Computed values

r2SCAN+rVV10 run on (Li, Hf) co-doped layered hexagonal GaN with 12.5% Li and 25% Hf on the cation sites, layers held flat, stress-free, one quasi-random Ga30Hf12Li6N48 cell finished: average QTAIM atomic charge of Ga = 1.68 e, average QTAIM atomic charge of Li = 0.88 e, average QTAIM atomic charge of Hf = 2.36 e, average QTAIM atomic charge of N = -1.75 e
HSE run on sphalerite (zinc monosulfide), Be–vacancy pair moving on the Zn sublattice, path: the lowest for long-range travel, charge -2 (remark: not checked against measurements) finished: lowest eigenvalue of the saddle-point elastic dipole tensor relative to the orientation-averaged ground state (positive for lattice expansion) = 0.2 eV, intermediate principal value of the saddle-point elastic dipole tensor relative to the orientation-averaged ground state (positive = expansive) = 2.0 eV, largest principal value of the saddle-point elastic dipole tensor relative to the orientationally averaged ground-state dipole tensor (positive for lattice expansion) = 6.3 eV
r2SCAN+rVV10 run on zero-bias junction of w-Al0.67Sc0.33N(0001) with Ti-terminated TiN(111) on both sides, 8 cation planes thick, ordered alloy with zigzag chains of the rarer cation, rock-salt TiN strained to fit the film, abrupt single-domain model, with Pt in place of the metal of the electrode's first plane at its top interface, polarized toward the top interface, planes counted from the interface that the polarization points away from (remark: not checked against measurements; the electrode is strained by up to 5.6%; an electrode reconstructed) finished: local density of states at the Fermi energy in cation plane 1 = 0.10 per eV per cation, local density of states at the Fermi energy in cation plane 2 = 0.010 per eV per cation, local density of states at the Fermi energy in cation plane 3 = 0.0012 per eV per cation, local density of states at the Fermi energy in cation plane 4 = 0.00012 per eV per cation, local density of states at the Fermi energy in cation plane 5 = 8.2e-05 per eV per cation, local density of states at the Fermi energy in cation plane 6 = 0.00023 per eV per cation
rev-vdW-DF2 run on H2O* + O* → 2 OH* step on the (211) surface of Ir, precovered with 9.1 O per nm², 1.09 nm² cell (remark: the layer has a lower arrangement that the search missed; the layer rearranges into a higher form than its reference, and a lower one may exist; the search may have missed a lower arrangement of the layer) finished: length of the breaking O-H bond in the transition state = 1.23 Å, length of the forming H-O bond in the transition state = 1.23 Å, ν‡ (magnitude of the imaginary frequency, fixed slab) = 917 1/cm, net charge on the adsorbate at the saddle point (Bader partitioning) = -0.71 e, zero-point vibrational energy correction to the forward reaction barrier = -0.12 eV
HSE run on monoclinic gallium sesquioxide, Fe–In defect pair (FeGa–InGa), charge 0, spin 5/2, on the Ga site with 6 O at a mean 2.00 Å and the Ga site with 6 O at a mean 2.00 Å, about C1 symmetry, nucleus: O with 3 Ga at 1.86 to 2.09 Å and 1 Fe at 2.07 Å, 2.07 Å from the atom with the most spin finished: integrated p spin density inside the atomic PAW sphere = 0.067 electrons
transition-state theory on PBEsol run on Os adatom on Al(111) (remark: the same calculation in r2SCAN+rVV10 missed its lab check on barriers; it's partly embedded in the top layer; the prefactor is assumed, and may be tenfold off) finished: rate constant k_hop(25 °C) per path, easiest direction = 14000 s⁻¹, rate constant k_hop(100 °C) per path, easiest direction = 980000 s⁻¹, rate constant k_hop(250 °C) per path, easiest direction = 1.3e+08 s⁻¹, rate constant k_hop(400 °C) per path, easiest direction = 2.1e+09 s⁻¹
ωB97M-V//ωB97X-D3(BJ) run on gas-phase ligand exchange PtH(CH3)2Cp + BH3 → PtH2(CH3)Cp + BH2CH3 finished: ratio of the Eckart tunneling-corrected to the uncorrected rate constant for the highest TS at 100 °C = 1, ratio of the Eckart tunneling-corrected to the uncorrected rate constant for the highest TS at 200 °C = 1, ratio of the Eckart tunneling-corrected to the uncorrected rate constant for the highest TS at 300 °C = 1, ratio of the Eckart tunneling-corrected to the uncorrected rate constant for the highest TS at 400 °C = 1
PBE0-D4//rev-vdW-DF2 run on the sublimation In2(C12H26N2O2)2(Me)2(s) → In2(C12H26N2O2)2(Me)2(g) (C12H26N2O2 has SMILES CN(C)CCN(CC(C)(C)[O-])CC(C)(C)[O-]), molecular crystal, space group P21/c, 2 formula units per primitive cell, hypothetical packing copied from the Al analogue (remark: the same calculation in rev-vdW-DF2 missed its lab check on differences between like compounds) finished: static-lattice sublimation energy = 148.7 kJ/mol, enthalpy of sublimation at 298 K, estimated as the static sublimation energy minus 2RT = 143.8 kJ/mol, DFT-D4 dispersion term in the electronic sublimation energy = 168.9 kJ/mol
PBEsol on HSE06 geometries run on β-Ga2O3(-201) capped with amorphous Al2O3, O vacancy with added 2 H (charge +2; 0.6 Å into the amorphous Al2O3 from the interface; nearest its centre are H at 0.8 Å, H at 1.5 Å and Al at 2.1 Å) in a stack (remark: atoms' shifts narrowly missed their lab check; one small model of the interface; the glass has partly ordered; atoms move off their sites) finished: defect-induced Al 2p BE shift in the initial-state approximation (one atom, 2.1 Å from the defect center) = 0.57 eV, defect-induced O 1s BE shift in the initial-state approximation (one atom, 2.2 Å from the defect center) = 1.24 eV, defect-induced Al 2p BE shift in the initial-state approximation (one atom, 2.4 Å from the defect center) = 1.21 eV, defect-induced O 1s BE shift in the initial-state approximation (one atom, 2.5 Å from the defect center) = 0.99 eV, defect-induced O 1s BE shift in the initial-state approximation (one atom, 2.6 Å from the defect center) = 0.59 eV, defect-induced Al 2p BE shift in the initial-state approximation (one atom, 2.7 Å from the defect center) = 0.79 eV
r2SCAN+rVV10//rev-vdW-DF2 run on CH2CH2OH/Rh(111) with 1.9 EtCp nm⁻² preadsorbed, 1.57 nm² cell (remark: the same calculation in rev-vdW-DF2 missed its lab check on clean surfaces; the slab's lower magnetic state isn't used; the clean surface's cell may differ in width) finished: shift in adsorption energy vs. the clean surface (positive if weaker) = 0.27 eV
r²SCAN run on amorphous In-Ga-Zn oxide (In:Ga:Zn = 5:1:3), In atom (with a share of the trapped electrons; neighbours O at 2.14, 2.17, 2.23 and 2.30 Å; nearest metal In at 2.92 Å; 1.81 Å from the defect) at an O vacancy holding one H (charge -1; as H on metal; the missing O was bonded to 4 In; nearest metals In at 1.8 Å, In at 1.9 Å, In at 2.1 Å, In at 2.8 Å and Ga at 3.7 Å) (remark: a learned potential made the glass; it may ionize in a larger cell; metals trap two of the electrons, and in HSE06 such forms are almost never as stable as charge +1) finished: Δn_s in the atomic sphere relative to the same atom without the defect = 0.12
HSE06 on r2SCAN geometries run on amorphous Ga-Zn-O with Ga:Zn = 5:1, Ga atom (bonded to 4 O; 3.15 Å from the defect) at an O vacancy holding one H (charge +1; as H on metal; the missing O was bonded to 3 Ga; nearest metals Ga at 1.6 Å, Ga at 1.9 Å, Ga at 2.3 Å, Ga at 3.2 Å and Ga at 3.6 Å) (remark: such values missed their lab check; a learned potential made the glass; includes a lasting rearrangement of the glass) finished: ⁷¹Ga NMR quadrupolar coupling parameter C_Q = -15.1 MHz
HISS run on near-interfacial V_O in an amorphous HfO2/In2O3 bilayer, both layers amorphous, 3.7 Å into the amorphous In2O3 from interface 1, at a site bonded to 3 In, Fermi level at the VBM of amorphous In2O3, against O2 molecules (remark: one site in one model; a lower structure may be missing; not checked against measurements) finished: ΔH_f (q = +2) = -1.97 eV
r2SCAN+rVV10 run on free-standing ZrO2 slab (parent phase: antipolar orthorhombic Pbca, orientation: (100), cation layers: 6), indexed on a 10.1 × 5.3 × 5.1 Å cell, with 4 H2O taken up on each face per 27 Å² cell (remark: this method missed its lab check; the bare film is only metastable) finished: reaction energy per H2O taken up by the bare film (negative if exothermic) = -1.298 eV
HSE06 on r2SCAN geometries run on amorphous In-Zn oxide (In:Zn = 2:1), O atom (bonded to 2 In and 1 Zn; 3.71 Å from the defect) at an O vacancy (charge 0; the missing O was bonded to 1 In and 3 Zn; nearest metals Zn at 1.9 Å, In at 2.2 Å, Zn at 2.3 Å, Zn at 2.3 Å and In at 3.3 Å) (remark: such values missed their lab check; a learned potential made the glass; includes a lasting rearrangement of the glass) finished: ¹⁷O quadrupole coupling constant (C_Q) = 4.66 MHz
ωB97M-V/SMD//B3LYP-D4 run on Ga-O bond-breaking reaction in wet etching of Ga silicate by aqueous HCl (cluster model Ga(OH)2(H2O)-OSi(OH)3), 3 further explicit waters, etchant at 1 mol/L, its parts already together, a path on which the metal first binds the new group (remark: this method missed its lab check; includes the metal's uptake of water; the metal may hold too few waters; forms with a further bridge, which can be much lower, were left out) finished: Gibbs free energy of the reactant complex relative to the separated reactants at 25 °C = -38.7 kJ/mol